First-principles data

Q: What does DFT-r2SCAN give for the recoil ejection of H from the surface of (100) silicon substrate, originally bare with buckled dimers in a p(2×2) pattern, that has taken up 8.5 × 10¹⁴ H atoms cm⁻² (outermost H atom with 1 H-Si bond to the surface, recoil along the outward surface normal, 1.18 nm² cell, 0 K) (remark: on a coarse k-mesh that may miss the band edges)?
A: The theoretical pre-kick E_gap of the slab is 1.77 eV.